HSE06 (partly with r2SCAN force constants) + T-matrix and Boltzmann transport gives titanium in an interstitial position in 4H-SiC [P6$_{3}$mc] (4H, q = +2, S = 2/2, phonon–free-carrier scattering neglected, isotropic average) (remark: the same calculation in r2SCAN missed its lab check on dopants that give free carriers; the defect's scattering is probably a little low; leaves out scattering by the defect's spin or reorientation; from a small supercell, whose images affect the defect strongly) a defect concentration n$_{d}$ that lowers κ$_{L}$ by 10% at 300 K of 6.1e+18 per cm³ and a defect concentration n$_{d}$ that lowers κ$_{L}$ by 50% at 300 K of 9.5e+19 per cm³.
B3LYP-D4/C-PCM with no outer waters gives [Zn(C$_{5}$H$_{7}$O$_{2}$)$_{2}$(H$_{2}$O)$_{2}$](aq) (octahedral, singlet, ligand bound by 4 carbonyl O; ligand, in any protonation state: acetylacetonate) a distance from the most positive H to its bonded O atom of 0.970 Å, a zero-point vibrational energy of 708.7 kJ/mol and a ligancy of Zn of 6.
r2SCAN with HSE06 band edges gives Nb on Al's site in InAlP2 [P-4m2] a maximum stable charge state of 2 e and a lowest stable net charge of -1 e.
a mean-field microkinetic model on rev-vdW-DF2 (worse than guessing on published processes) gives thermal ALD of Mo5Si3 on Si-terminated Mo5Si3(110) from MoO2Br2, then SiH2I2 (doses: 10 Pa for 2 s then 100 Pa for 10 s, with 5 s purges) (remark: this model missed its lab check; some by-products' volatility is assumed; saturation is unsure, as dense layers rebuild the surface; no growth of Mo5Si3, with solid SiO2 favoured; that may be false, as this functional puts deposition too far uphill) a net per-cycle Mo growth at 100 °C of 0.00 atoms/nm², a net per-cycle Si growth at 100 °C of 0.00 atoms/nm², a net per-cycle Mo growth at 200 °C of 0.00 atoms/nm², a net per-cycle Si growth at 200 °C of 0.00 atoms/nm², a net per-cycle Mo growth at 300 °C of 0.00 atoms/nm² and a net per-cycle Si growth at 300 °C of 0.00 atoms/nm².
HSE06 gives the yttrium–zirconium complex (Y$_\text{Al}$–Zr$_\text{Al}$) in sapphire (Al$_{2}$O$_{3}$) (charge 0, spin 1/2, about C3 symmetry, nucleus: O with 3 Al at 1.83 to 1.98 Å and 1 Zr at 2.05 Å, 2.05 Å from the atom with the most spin, mean of 3 alike) a ¹⁷O principal hyperfine coupling constant (smallest in magnitude) of 2.18 MHz, a principal component of A(¹⁷O) with the second-largest magnitude of 2.51 MHz, a ¹⁷O HFC principal value A$_{ii}$ (greatest in magnitude) of -5.88 MHz and a core correction A$_{1c}$ to the ¹⁷O Fermi-contact hyperfine coupling of 1.22 MHz.
PBEsol predicts that chlorine in an interstitial position in PtSi [Pnma] (with one Pt atom displaced off-site) (remark: the crystal distorts easily, so it may depend on the cell; may depend on the cell's size) has a defect relaxation volume (192-site supercell) of 29.6 Å³, a shortest defect–Si distance of 2.13 Å and a Bader charge on the Cl point-defect atom of -0.69 e.
r2SCAN molecular dynamics gives the recoil ejection of Cl from the surface of initially bare cubic TaN(100), then modified (added Cl: 2.6 per nm²) (kick along the outward normal to the Cl atom, which has 1 Cl-Ta bond to the surface and is outermost, 0.77 nm² cell at 0 K, one trajectory after a recoil of 4.657 eV) (remark: the fragment may still share charge with the slab where its flight was stopped) a force on Cl at 10.4 fs (positive back toward the surface) of 2.12 eV/Å, a force on Cl at 22.91 fs (positive back toward the surface) of 1.85 eV/Å, a force on Cl at 37.71 fs (positive back toward the surface) of 1.22 eV/Å, a force on Cl at 51.62 fs (positive back toward the surface) of 0.77 eV/Å and a force on Cl at 71.27 fs (positive back toward the surface) of 0.43 eV/Å.
r2SCAN+rVV10 on rescaled r2SCAN geometries gives oxygen diffusing interstitially in HfB$_{2}$ [P6/mmm] (remark: not checked against measurements) a migration barrier for 3D diffusion without ZPE correction of 1.05 eV and an E$_{m}$ for 3D diffusion (incl. r2SCAN ZPE) of 1.01 eV.
DLPNO-CCSD(T)/CBS//B3LYP-D4 plus ωB97M-V/SMD solvation predicts that aqueous Si-O scission with F⁻ as the etching species (SiF$_{3}$-OSiH$_{3}$ cluster for SiO$_{2}$) (etchant at 1 mol/L, no additional explicit waters, associative path) (remark: this method missed its lab check; the vibrations don't confirm a saddle; with so few waters the separated reactants lie too high, so the etchant seems too reactive) has a Gibbs energy of activation Δ‡G for TS1 measured from the isolated reactants (formation of the Si-F bond, 25 °C) of 19.4 kJ/mol.
rev-vdW-DF2 gives Al–Cl bond cleavage (Al(CH$_{3}$CH(CH$_{2}$)CH$_{3}$)2Cl* → Al(CH$_{3}$CH(CH$_{2}$)CH$_{3}$)2* + Cl*) on the Al/Ru termination of RuAl(110) a breaking Al-Cl bond distance at the TS of 2.95 Å, a rigid-slab imaginary frequency at the first-order saddle point, given as a positive number of 72 cm-1, a total net Bader charge of the adsorbed species in the TS geometry of 0.02 e and a zero-point energy contribution to the forward activation barrier of -0.02 eV.
DD-PBE0 + transition-state theory with r2SCAN prefactors predicts that H at an interstitial site in a-InGaZnO$_{4}$ (model 4 (168 atoms/cell)) (remark: a learned potential made the glass; the activation energy is too high, to judge by measurements) has a log10 of the defect diffusion coefficient in cm²/s for charge state +1 at 100 °C of -19.4, a log10 of the defect diffusion coefficient in cm²/s for charge state +1 at 200 °C of -15.5, a log10 of the defect diffusion coefficient in cm²/s for charge state +1 at 300 °C of -12.9 and a log10 of the defect diffusion coefficient in cm²/s for charge state +1 at 400 °C of -11.0.
rev-vdW-DF2 predicts that an ordered monolayer of the phosphonic acid C8H19O3P (R-PO(OH)2 → RPO3H* + ½ H2, R = octyl) on clean aluminum (111) surface (coverage 4.84 molecules nm⁻², 1 per surface cell) (remark: this kind of calculation missed its lab check; such changes were mostly too negative; a thicker slab binds a little more weakly) has an overlayer-induced change in work function ΔW of -2.09 eV.